Simulation summary

Ba5Rh2Au (space group I4/mcm) / DFT (r2SCAN) / spectral width of the indefinite-permittivity range 0.00 eV / avg. Im ε_inter for λ from 800 to 2500 nm 25